Computed values

tetragonal YPt₅As [P4/mmm] by DFT-PBEsol → density of states within about 0.2 eV of the Fermi energy 0.271 states/eV per atom, VRH shear modulus G 66.98 GPa, Young's modulus (Voigt–Reuss–Hill average) 180.7 GPa, elastic stiffness constant C11 274.1 GPa, elastic stiffness constant C12 183.5 GPa, elastic stiffness constant C13 146.6 GPa
trigonal Ni₂Ga₂Al [P3̄m1], -0.5% biaxial strain in the (0001) plane by DFT-r2SCAN → density of states within about 0.2 eV of the Fermi energy 0.241 states/eV per atom, strain energy Es 0.675 meV atom⁻¹, mean in-plane stress σ∥ (positive = tensile) -1.654 GPa
tetragonal LaRu₂B₂ [I4/mmm] by r2SCAN+SOC → density of states within about 0.2 eV of the Fermi energy 0.457 states/eV per atom
tetragonal KBaAgVSe₄ [I4̄] by DFT-r2SCAN → density of states within about 0.2 eV of the Fermi energy 0.319 states/eV per atom, near-EF spin polarization 99.75 %, maximum atom-resolved spin moment 1.164 μB
orthorhombic In₄BSb₅ [Imm2], +0.5% biaxial strain in the (001) plane by rMS-RPBEl → density of states within about 0.2 eV of the Fermi energy 0.046 states/eV per atom
orthorhombic HfNb₂Si₆ [C222] by MS1 → density of states within about 0.2 eV of the Fermi energy 0.217 states/eV per atom
HfVInN [P-3m1] by DFT-HSE06 → density of states within about 0.2 eV of the Fermi energy 0.312 states/eV per atom
tetragonal MgLa₃Y₂ [P4/mmm] by DFT-r2SCAN (remark: doubtful: it relaxed to a cell whose proportions differ from the given one's by over 8%) → density of states within about 0.2 eV of the Fermi energy 1.408 states/eV per atom